First-principles data

Compound; Theory; Remark; Result
Ru₅Si₃(100) [Pbam]/Al₂O₃(0001) [R-3c] interface; r²SCAN+rVV10 with HSE06 band edges; this method failed a lab check: a barrier's change between two metals on one substrate; "Schottky barrier to the conduction band 4.46 eV; Schottky barrier to the valence band 3.73 eV"
SrCaSn(100) [Pnma] covered by BAs(110) [F-43m]; r²SCAN+rVV10; -; "work per unit area to separate the interface into two free surfaces 0.848 J/m^2; d_min (film–substrate) 2.69 angstrom; interface dipole Δ 2.41 eV"
Ti₃InN(110) [Pm-3m] covered by Li(110) [Im-3m]; r²SCAN+rVV10; -; "work per unit area to separate the interface into two free surfaces 2.12 J/m^2; d_min (film–substrate) 2.00 angstrom; V_CPD -0.500 eV"
CdY deposited on a-HfSiO₄; r2SCAN meta-GGA; "a learned potential made the glass; this method failed a lab check: effective work function on HfO₂"; effective work function of the metal on the dielectric 3.67 eV
Pm-3m LaMg(110) on F-43m GaP(110); r²SCAN+rVV10; -; "d_min (film–substrate) 2.77 angstrom; interface dipole Δ -1.21 eV"
Rb₃AuO(100) [Pm-3m] covered by RuAl(100) [Pm-3m]; r²SCAN+rVV10; -; "d_min (film–substrate) 1.82 angstrom; interface dipole Δ 2.62 eV"
Pm-3m YZn(110) on Pnma SrCaSn(100), fit 3; r²SCAN+rVV10; this method failed a lab check: work of separation; work per unit area to separate the interface into two free surfaces 1.28 J/m^2
CdTe(001) with a TiGe₂ overlayer; r²SCAN with HSE06 band edges; "this method failed a lab check: a barrier's change between two contacts on one III–V crystal; this method failed a lab check: a barrier's change between two nitrides or other such compounds on Si or Ge"; "Schottky barrier to the conduction band 0.323 eV; Schottky barrier to the valence band 0.920 eV"
Pbcn BiVO4(001) on P63/mmc AgAlO2(11-20); r²SCAN+rVV10; -; "work per unit area to separate the interface into two free surfaces 1.46 J/m^2; d_min (film–substrate) 1.86 angstrom; interface dipole Δ 1.85 eV"
KBrO₃(11-20) [R3m] covered by Ag(111) [Fm-3m]; r²SCAN+rVV10; this method failed a lab check: work of separation; work per unit area to separate the interface into two free surfaces 0.388 J/m^2
Y₄C₅(100) [Pbam] covered by PdGe(011) [Pnma]; r²SCAN+rVV10; -; "work per unit area to separate the interface into two free surfaces 1.99 J/m^2; d_min (film–substrate) 2.08 angstrom; V_CPD 1.18 eV"
YCuO₂(11-20) [P6₃/mmc] covered by HfS₂(0001) [P-3m1]; r²SCAN+rVV10; -; "work per unit area to separate the interface into two free surfaces 0.595 J/m^2; d_min (film–substrate) 2.56 angstrom; interface dipole Δ 1.11 eV"